Simulation summary

- gas-phase reaction Mo(CH2CHCH2)Cp(CO)2 → MoCp(CO)2 + CH2CHCH2: rev-vdW-DF2//PBE0-D3(BJ) (remark: not checked against measurements; a ground state's spin is unsure) reaction enthalpy at 298 K 333.1 kJ/mol
- gas-phase reaction between Pt(CH3)2(CO)2 and atomic H yielding Pt(CH2)(CH3)(CO)2 and H2 by abstraction: r2SCAN-D4//ωB97X-D3(BJ) (remark: the same calculation in ωB97M-V missed its lab check on transition metals' reaction enthalpies) reaction enthalpy at 298 K -41.6 kJ/mol
- bimolecular gas-phase insertion step SiCl2 + NbBr5 → Nb(SiBrCl2)Br4: r2SCAN-D4//ωB97X-D3(BJ) (remark: the same calculation in ωB97M-V missed its lab check on transition metals' reaction enthalpies) reaction enthalpy at 298 K -138.2 kJ/mol
- gas-phase reaction WO2Br2 + NH3 → WO2Br(NH2) + HBr: r2SCAN-D4//PBE0-D3(BJ) (remark: not checked against measurements) reaction enthalpy at 298 K 36.7 kJ/mol
- reaction of RhH(CO)4 with SiH4 to form Rh(SiH3)(CO)4 and H2 in the gas phase: PBE0-D3(BJ)//ωB97X-D3(BJ) (remark: not checked against measurements) reaction enthalpy at 298 K -34.1 kJ/mol
- gas-phase reaction NH2CH2CH2NH2 → CH2CHNH2 + NH3: PBE0-D3(BJ) (remark: not checked against measurements) reaction enthalpy at 298 K 36.8 kJ/mol, reaction entropy at 298 K and 1 bar 155 J/(mol K)
- the gas-phase protolysis CoCp(CO)2 + HI → CoI(CO)2 + CpH: CCSD(T)//ωB97X-D3(BJ) (remark: the same calculation in ωB97M-V missed its lab check on transition metals' reaction enthalpies) reaction enthalpy at 298 K 94.4 kJ/mol
- the gas-phase reaction CH3CH(CH3)NCHCHO → CH3CHCH2 + NHCHCHO: PBE0-D3(BJ) (remark: not checked against measurements) reaction enthalpy at 298 K 108.2 kJ/mol, reaction entropy at 298 K and 1 bar 176 J/(mol K)
- the gas-phase reaction ZrH4 + NH3 → ZrH3(NH2) + H2: PBE0-D3(BJ) (remark: not checked against measurements) reaction enthalpy at 298 K -127.0 kJ/mol, reaction entropy at 298 K and 1 bar 8 J/(mol K)
- gas-phase reaction CH3NCO → CH3N + CO: optB88-vdW//PBE0-D3(BJ) (remark: not checked against measurements) reaction enthalpy at 298 K 339.5 kJ/mol
- gas-phase reaction Rh(Me-amd)(cod) + NH3 → Rh(NH2)(cod) + HMe-amd, Me-amd: N,N'-dimethylacetamidinato, cod: 1,5-cyclooctadiene: r2SCAN-D4//PBE0-D3(BJ) (remark: not checked against measurements) reaction enthalpy at 298 K 135.4 kJ/mol
- the gas-phase reaction Al(C2H5)2Br → Al(C2H5)2 + Br: optB88-vdW//PBE0-D3(BJ) (remark: not checked against measurements) reaction enthalpy at 298 K 425.1 kJ/mol
- gas-phase reaction Al(CH3)3 + Si(OH)(OSiH3)3 → Al(CH3)2(OH) + Si(CH3)(OSiH3)3, second reactant: a molecular model of a lone silanol; surface modeled: silica: CCSD(T)//ωB97X-D3(BJ) (remark: not checked against measurements) reaction enthalpy at 298 K -38.9 kJ/mol
- gas-phase reaction InMe2(tBu) → InHMe2 + Me2C=CH2: CCSD(T)//PBE0-D3(BJ) (remark: not checked against measurements) reaction enthalpy at 298 K 73.2 kJ/mol
- NbCl5 + SiH2I2 → NbCl4I + SiH2ClI (gas-phase ligand exchange): ωB97M-V//ωB97X-D3(BJ) (remark: not checked against measurements) reaction enthalpy at 298 K -5.1 kJ/mol, Gibbs energy of reaction at 100 °C and 1 bar -10.5 kJ/mol, Gibbs energy of reaction at 200 °C and 1 bar -11.9 kJ/mol, Gibbs energy of reaction at 300 °C and 1 bar -13.3 kJ/mol, Gibbs energy of reaction at 400 °C and 1 bar -14.7 kJ/mol
- gas-phase reaction InMe2(NHEt) → InMe2(NH2) + C2H4: r2SCAN-D4//PBE0-D3(BJ) (remark: not checked against measurements) reaction enthalpy at 298 K 69.1 kJ/mol
- gas-phase reaction MoF6 + Si(CH3)(OSiH3)3 → Mo(CH3)F5 + SiF(OSiH3)3, second reactant: a molecular model of a methyl; surface modeled: a low-k organosilicate: PW6B95-D3(BJ)//ωB97X-D3(BJ) (remark: not checked against measurements) reaction enthalpy at 298 K -27.2 kJ/mol
- gas-phase reaction TaH5 + NH3 → TaH4(NH2) + H2: ωB97M-V//PBE0-D3(BJ) (remark: not checked against measurements) reaction enthalpy at 298 K -138.6 kJ/mol, Gibbs energy of reaction at 298 K and 1 bar -131 kJ/mol, Gibbs energy of reaction at 500 K and 1 bar -127 kJ/mol, Gibbs energy of reaction at 700 K and 1 bar -124 kJ/mol
- gas-phase reaction CF2CCHCCF → CFCCHCCF + F: r2SCAN+rVV10//PBE0-D3(BJ) (remark: not checked against measurements) reaction enthalpy at 298 K 453.8 kJ/mol
- gas-phase reaction GaH2Cl → GaH + HCl: PBE0-D3(BJ) (remark: not checked against measurements) reaction enthalpy at 298 K 186.4 kJ/mol, reaction entropy at 298 K and 1 bar 122 J/(mol K)
- gas-phase reaction Cu(hfac)(vtms) → Cu(vtms) + hfac, hfac: hexafluoroacetylacetonate, vtms: vinyltrimethylsilane, SiC5H12: RPBE//PBE0-D3(BJ) (remark: not checked against measurements) reaction enthalpy at 298 K 428.2 kJ/mol
- gas-phase conversion of SiH2I2 to SiHI3 via protonolysis by HI with release of H2: CCSD(T)//ωB97X-D3(BJ) reaction enthalpy at 298 K -63.3 kJ/mol
- the gas-phase abstraction IrF6 + CH3 → IrF5 + CH3F: ωB97M-V//ωB97X-D3(BJ) (remark: this method missed its lab check on transition metals' reaction enthalpies; a ground state's spin is unsure; strong spin-orbit coupling is left out) reaction enthalpy at 298 K -161.7 kJ/mol, Gibbs energy of reaction at 100 °C and 1 bar -176.8 kJ/mol, Gibbs energy of reaction at 200 °C and 1 bar -180.0 kJ/mol, Gibbs energy of reaction at 300 °C and 1 bar -182.8 kJ/mol, Gibbs energy of reaction at 400 °C and 1 bar -185.3 kJ/mol
- the gas-phase reaction In(NMe2)3 → InH(NMe2)2 + MeN=CH2: ωB97M(2)//PBE0-D3(BJ) (remark: not checked against measurements) reaction enthalpy at 298 K 81.6 kJ/mol
- gas-phase silylation Ir(EtCp)(chd) + SiH4 → Ir(SiH3)(chd) + EtCpH, EtCpH: 1-ethylcyclopentadiene, chd: 1,3-cyclohexadiene: r2SCAN-D4//ωB97X-D3(BJ) (remark: not checked against measurements) reaction enthalpy at 298 K 193.7 kJ/mol
- the gas-phase reaction ZnBr2 → ZnBr + Br: ωB97M-V//PBE0-D3(BJ) in PySCF reaction enthalpy at 298 K 367.1 kJ/mol
- gas-phase reaction In(OEt) → In(OH) + C2H4: PBE0-D3(BJ) (remark: not checked against measurements) reaction enthalpy at 298 K 66.6 kJ/mol, reaction entropy at 298 K and 1 bar 145 J/(mol K)
- gas-phase reaction SiEt4 + NH3 → SiEt3(NH2) + C2H6: CCSD(T)//PBE0-D3(BJ) reaction enthalpy at 298 K -58.3 kJ/mol
- the gas-phase reaction CH3CH(CH3)NCHCHO → CH3C(CH3)NCHCHO + H: ωB97M-V//PBE0-D3(BJ) (remark: not checked against measurements) reaction enthalpy at 298 K 320.4 kJ/mol
- the gas-phase reaction MoCp(CO)2(NO) → Mo(CO)2(NO) + Cp: rev-vdW-DF2//PBE0-D3(BJ) (remark: not checked against measurements) reaction enthalpy at 298 K 472.5 kJ/mol
- gas-phase reaction between Zn(CH3)2 and CH3 yielding Zn(CH2)(CH3) and CH4 by abstraction: PBE0-D3(BJ)//ωB97X-D3(BJ) reaction enthalpy at 298 K -18.7 kJ/mol
- gas-phase reaction CH3NC(CH3)NCO → CH3NCCH2 + NHCO: ωB97M(2)//PBE0-D3(BJ) (remark: not checked against measurements) reaction enthalpy at 298 K 123.5 kJ/mol